Computed values

- monoclinic HfCoNi2Si4 (#6), -2% strain applied along the [100] axis: WC density of states within about 0.2 eV of the Fermi level 0.506 states/eV per atom
- Nb2CAs MAX phase: LDA density of states within about 0.2 eV of the Fermi level 0.357 states/eV per atom
- monoclinic Co4Cu (#8), -3% axial strain along [100] at fixed cross-section: PBEsol density of states within about 0.2 eV of the Fermi level 0.947 states/eV per atom, spin polarisation near the Fermi level -63.80 %, largest spin moment on one atom 1.522 μB, uniaxial stress, positive in tension -12.07 GPa
- hcp Pd (#194), initial structure: hcp: PBEsol density of states within about 0.2 eV of the Fermi level 2.310 states/eV per atom, mean Fermi velocity 2.504 10⁵ m/s, energy relative to the fcc structure 34.68 meV/atom
- Hf3ZrN4 (C2/m): PBE density of states within about 0.2 eV of the Fermi level 0.319 states/eV per atom
- orthorhombic Sn2Si2CGe3 (#38): PBE density of states within about 0.2 eV of the Fermi level 0.274 states/eV per atom
- rhombohedral TiBiFe2O6 (#146), at 1.5 GPa: PBEsol (remark: not the ground state) density of states within about 0.2 eV of the Fermi level 0.571 states/eV per atom, spin polarisation near the Fermi level -98.12 %, largest spin moment on one atom 3.495 μB
- trigonal ordered HfS0.5SeTe0.5 (#156), -2.4% equibiaxial strain in (0001): PBE+D3(BJ) density of states within about 0.2 eV of the Fermi level 0.241 states/eV per atom, energy relative to the unstrained cell 12.86 meV/atom, mean in-plane stress, positive in tension -3.467 GPa
- L12 Ni3Pt: revTPSS density of states within about 0.2 eV of the Fermi level 1.434 states/eV per atom, spin polarisation near the Fermi level -69.11 %, largest spin moment on one atom 0.746 μB
- tetragonal ordered W0.875Mo0.125 (#115), -3% strain applied along the [110] axis: TPSS density of states within about 0.2 eV of the Fermi level 0.344 states/eV per atom
- monoclinic TaNb5 (#10), fixed TaW5 cell: RPBE density of states within about 0.2 eV of the Fermi level 1.268 states/eV per atom
- monoclinic Pd2Ni5 (#12), ferromagnetically ordered: AM05 density of states within about 0.2 eV of the Fermi level 1.672 states/eV per atom, spin polarisation near the Fermi level -80.03 %, largest spin moment on one atom 0.708 μB
- Pb2Cd2SeTe3 (Pmmm): PBEsol (remark: doubtful) density of states within about 0.2 eV of the Fermi level 0.214 states/eV per atom
- NbWO5 (I4mm), at 8 GPa: PBE density of states within about 0.2 eV of the Fermi level 0.265 states/eV per atom
- Zr2S2SeTe (P3m1): PBE+D3(BJ) density of states within about 0.2 eV of the Fermi level 0.526 states/eV per atom
- hexagonal ordered Nb0.5Ta0.5N (#187), fixed HfTaN2 cell: LDA density of states within about 0.2 eV of the Fermi level 0.209 states/eV per atom, mean Fermi velocity 4.847 10⁵ m/s
- cubic ReRu (#221): r2SCAN density of states within about 0.2 eV of the Fermi level 1.299 states/eV per atom, mean Fermi velocity 5.033 10⁵ m/s, spin polarisation near the Fermi level 14.48 %, largest spin moment on one atom 0.781 μB
- rhombohedral Au2Br3 (#167): PBE density of states within about 0.2 eV of the Fermi level 0.943 states/eV per atom
- trigonal TaMo2N3 (#164), at 3 GPa: SCAN density of states within about 0.2 eV of the Fermi level 0.544 states/eV per atom
- orthorhombic ordered GaP0.25Sb0.75 (#25), fixed In4PSb3 cell: PBEsol density of states within about 0.2 eV of the Fermi level 0.050 states/eV per atom, shear modulus (Hill average) 24.27 GPa, Young's modulus (Hill average) 50.05 GPa, Poisson's ratio (Hill average) 0.031, longitudinal speed of sound in a polycrystal 3.391 km/s, transverse speed of sound in a polycrystal 2.359 km/s
- monoclinic VNi3GeSi3 (#6): LAK density of states within about 0.2 eV of the Fermi level 0.464 states/eV per atom
- rhombohedral HfNbCN (#160), +3% equibiaxial strain in (0001): PBE density of states within about 0.2 eV of the Fermi level 0.347 states/eV per atom, mean Fermi velocity 6.529 10⁵ m/s
- orthorhombic TaMo3 (#65): PBE density of states within about 0.2 eV of the Fermi level 0.481 states/eV per atom, mean Fermi velocity 6.879 10⁵ m/s
- hexagonal V2NbN3 (#174), +2.25% equibiaxial strain in (0001): PBEsol density of states within about 0.2 eV of the Fermi level 0.267 states/eV per atom, energy relative to the unstrained cell 20.52 meV/atom, mean in-plane stress, positive in tension 14.59 GPa